Computed values

the aqueous cleavage of the B-O bond of B(OH)F-OSi(OH)3 (a cluster model of borosilicate glass) by water (helped by NH3), 3 further explicit waters, etchant at 1 mol/L, associative path | LC-ωPBE-D3(BJ)/SMD//B3LYP-D4 (remark: this method missed its lab check) | Gibbs energy of the reactant complex relative to the separated reactants (25 °C): 18.4 kJ/mol | Gibbs energy of the first transition state relative to the separated reactants (B-O forms, 25 °C): 23.5 kJ/mol | Gibbs energy of the first intermediate relative to the separated reactants (adduct, 25 °C): -0.4 kJ/mol | Gibbs energy of the second intermediate relative to the separated reactants (adduct, 25 °C): -35.2 kJ/mol | Gibbs energy of the third transition state relative to the separated reactants (B-O breaks, 25 °C): 23.9 kJ/mol | Gibbs energy of the product complex relative to the separated reactants (25 °C): -2.5 kJ/mol